Computed values

RPBE//rev-vdW-DF2 run on BHBr* → BBr* + H* on Mo(110) (remark: not checked against measurements) finished: energy of reaction with all species adsorbed separately = -0.04 eV
optB88-vdW//rev-vdW-DF2 run on reaction CH2NH* → CH2N* + H* on Si-terminated ZrSi2(021) (axes c < a < b) (remark: not checked against measurements) finished: energy of reaction with all species adsorbed separately = -0.41 eV
HSE06-D3(BJ)//r²SCAN+rVV10 run on clean In₀.₅Ga₀.₅As(001) with the c(4×4)β reconstruction, reaction 2 As (top layer) → As2(g) + a dimer vacancy (desorption of a group V dimer) at the two atoms of one dimer (bare As and bare As), the block's central dimer, A_cell = 1.38 nm² (remark: not checked against measurements; for the first to leave a perfect terrace; one random arrangement of the alloy) finished: ΔE to the non-interacting products (reaction energy) = 4.27 eV
HSE06-D3(BJ)//r²SCAN+rVV10 run on Si(100)-(2×1) surface with every surface dimer terminated by one F per atom, etch step (*Si)SiF3 + *Ge-F → *Si + *Ge + SiF4(g) (SiF4 leaving, with a neighbour's F; once the site has reacted with 2 F2; Ge in place of one of the site's Si neighbours), 1.18 nm² surface cell (remark: not checked against measurements) finished: reaction energy excluding product desorption = -0.39 eV